Computed values

Si, Ga_Si–Sn_Si complex, charge 0, spin 1/2, about C3v symmetry, nucleus: Si with 3 Si at 2.34 to 2.35 Å and 1 Sn at 2.53 Å, 2.53 Å from the atom with the most spin, mean of 3 alike / HSE06 (remark: probably depends on the cell's size) / ∫(ρ↑ − ρ↓) dV over the atom's Voronoi cell 0.026 electrons / p-orbital spin population in the atom's PAW sphere 0.009 electrons / d-projected spin magnetization within the atom's PAW sphere 0.002 electrons